DFT results

## CuMn$_4$InSe$_8$ (F$\bar{4}$3m, no. 216)
r²SCAN results
states at the Fermi level: 0.38 per eV per atom

## C16H13Br2ClN2O3 (P21)
r2SCAN+SOC results
valence spin splitting: 0.00 meV
conduction spin splitting: 0.00 meV

## Hf$_8$Fe$_2$Pt (C2/m, no. 12)
r²SCAN results
formation energy: -0.2 eV/atom

## C$_{10}$H$_{12}$ClN$_3$O$_3$S (Cc, no. 9)
r2SCAN+rVV10 results
formation energy: -0.2 eV/atom

## Sc$_4$GaSnN$_2$ (P$\bar{6}$m2, no. 187)
r²SCAN results
permittivity at 633 nm (ε1): -1.1
permittivity at 633 nm (ε2): 14

## Ba$_6$P$_3$Br$_2$Cl (P$\bar{3}$m1, no. 164)
r2SCAN+rVV10 results
mean electron effective mass: 0.48 m_e

## Be$_2$SnAs$_3$ (Cc, no. 9)
r²SCAN results
nearest neighbours (Be–As): 2.26 Å
nearest neighbours (Sn–As): 2.59 Å

## Sr$_3$Rh$_4$Pb$_{13}$ (Pm$\bar{3}$n, no. 223)
r²SCAN results
nearest neighbours (Rh–Pb): 2.77 Å
nearest neighbours (Pb–Pb): 3.18 Å
nearest neighbours (Sr–Pb): 3.55 Å

## NH$_4$MnBr$_3$ (P6$_3$, no. 173)
r2SCAN+U+rVV10 shifted to the HSE06 gap results
refractive index at long wavelengths: 1.81
electronic permittivity: 3.29
refractive index at 589 nm: 1.85
birefringence at long wavelengths: 0.009
birefringence at 589 nm: 0.010
Abbe number: 30

## ZrTi2InC (P4/mmm)
r²SCAN results
interband ε2 (0.5 eV): 28
interband ε2 (0.75 eV): 22
interband ε2 (1 eV): 19
interband ε2 (1.25 eV): 16
interband ε2 (1.5 eV): 13
interband ε2 (2 eV): 19

## Ca3Mg11 (Immm)
r²SCAN results
remark: metallic, and in good metals electrons carry most of the heat
bulk over shear modulus: 2.49
longitudinal sound speed: 5.29 km/s
transverse sound speed: 2.71 km/s
mean sound speed: 3.03 km/s
Debye temperature: 300 K
minimum lattice thermal conductivity: 0.66 W/(m K)

## La$_4$NiRu$_2$ (Fdd2, no. 43)
r²SCAN results
field gradient Vzz (Ni): -4.45 ×10²¹ V/m²
field gradient's asymmetry (Ni): 0.53
quadrupole coupling size (Ni): 17.4 MHz
highest NQR line (Ni): 9.12 MHz
field gradient Vzz (Ru): -9.53 ×10²¹ V/m²
field gradient's asymmetry (Ru): 0.16

## MgAg$_6$Sn (P4/mmm, no. 123)
r²SCAN results
mean Bader charge (Mg): 1.56 e
mean Bader charge (Ag): -0.30 e
mean Bader charge (Sn): 0.26 e

## La$_4$Ni$_2$InGe$_4$ (C2/m, no. 12)
r²SCAN results
mean Bader basin volume (La): 22.9 Å³
mean Bader basin volume (Ni): 16.4 Å³
mean Bader basin volume (In): 30.8 Å³
mean Bader basin volume (Ge): 23.8 Å³

## Ti$_8$MnPd$_3$ (P4/mmm, no. 123)
r²SCAN results
formation energy: -0.3 eV/atom

## Y$_2$PdGa$_2$ (P4/mbm, no. 127)
r²SCAN results
absorption of a small sphere in water (400 to 700 nm): 20 μm²/μm³
absorption of a small sphere in water (700 to 1350 nm): 6.5 μm²/μm³

## SrY$_2$Si$_3$O$_{10}$ (P$\bar{1}$, no. 2)
r²SCAN results
mean Bader basin volume (Sr): 16.4 Å³
mean Bader basin volume (Y): 12.6 Å³
mean Bader basin volume (Si): 2.8 Å³
mean Bader basin volume (O): 15.6 Å³

## Rb$_4$U$_3$O$_{10}$ (Cmmm, no. 65)
r2SCAN+U shifted to the HSE06 gap results
onset of direct absorption at 1 per μm: 4.47 eV
calculated onset above band gap: 1.65 eV
onset of direct absorption at 10 per μm: 4.67 eV
direct absorption at 589 nm: 0.00 per μm
efficiency of an ideal solar cell 0.5 μm thick by direct absorption: 0.2 %

## Sr$_2$Ge$_2$Bi (Cmmm, no. 65)
r2SCAN+rVV10 results
interband ε2 (3 eV): 13
interband ε2 (5 eV): 6.9

## C$_{17}$H$_{17}$ClO$_4$ (P$\bar{1}$, no. 2)
r2SCAN+rVV10 results
electron density of states mass: 6.4 m_e
effective density of conduction states at 300 K: 4e+20 per cm³
distance to the next conduction band: 0.12 eV
hole mass: 16 m_e
hole density of states mass: 10 m_e
effective density of valence states at 300 K: 8.1e+20 per cm³

## K2Hf(PO4)2 (P-3)
r²SCAN results
hole mass (in the ab plane): 12 m_e
hole mass (along c): 11 m_e

## Ba$_3$Cu$_3$Sc$_3$InO$_{12}$ (I222, no. 23)
HSE06 results
calculated least direct gap: 3.78 eV

## Sc$_3$Hf$_4$TaN$_8$ (R$\bar{3}$m, no. 166)
r²SCAN results
unscreened plasma energy of free electrons: 6.10 eV
least unscreened plasma energy over polarisations: 5.86 eV
lowest plasmon: 2.87 eV
width of clear window above plasmon: 0.05 eV
plasmonic quality −ε1/ε2 at 633 nm: 5.5
sunlight absorbed by an opaque piece: 19 %

## Ba$_2$Pd$_3$P$_3$ (Immm, no. 71)
r²SCAN results
permittivity at 633 nm (ε1): 3.8
permittivity at 633 nm (ε2): 9.0

## Ca$_3$Cu$_2$O$_4$I$_2$ (I4/mmm, no. 139)
r2SCAN+rVV10 shifted to the HSE06 gap results
calculated onset above band gap: 0.42 eV
onset of direct absorption at 10 per μm: 2.67 eV
direct absorption at 589 nm: 0.00 per μm
efficiency of an ideal solar cell 0.5 μm thick by direct absorption: 11.1 %

## Ta4Fe7Ge6 (Im-3m)
r²SCAN results
shear modulus: 91.4 GPa
Young's modulus: 232 GPa
Poisson ratio: 0.27
density: 11 g/cm³
hydrostatic bulk modulus: 169 GPa
universal anisotropy index: 0.08

## Ga1 Mg2 Pd1 Zn1 (P2_1/m, No. 11)
r²SCAN results
interband ε2 (3 eV): 13
interband ε2 (5 eV): 3.9

## CuMnCrSe$_4$ (Imma, no. 74)
HSE06 results
calculated band gap: 0.0 eV

## Ca$_3$In$_2$Ge$_3$O$_{12}$ garnet
r²SCAN results
electrons per atom (filled shells, In 5s): 0.5
band centre from the valence band top (filled shells, In 5s): -4.89 eV
electrons per atom (filled shells, In 5p): 0.7
band centre from the valence band top (filled shells, In 5p): -3.10 eV
electrons per atom (filled shells, Ge 4s): 0.6
band centre from the valence band top (filled shells, Ge 4s): -6.48 eV

## UIn$_3$ (Pm$\bar{3}$m, no. 221)
r²SCAN results
states at the Fermi level per eV per atom of its element (U 6d): 0.50
states at the Fermi level per eV per atom of its element (U 5f): 0.61
states at the Fermi level per eV per atom of its element (In 5s): 0.043
states at the Fermi level per eV per atom of its element (In 5p): 0.19

## La$_8$Ir$_3$PtAu$_4$ (R$\bar{3}$m, no. 166)
r²SCAN results
resistivity times mean free path along worst axis: 24.3 ×10⁻¹⁶ Ω m²

## NbZn$_3$Al$_3$ (R$\bar{3}$m, no. 166)
r²SCAN results
mean Bader basin volume (Nb): 17.6 Å³
mean Bader basin volume (Zn): 17.5 Å³
mean Bader basin volume (Al): 16.0 Å³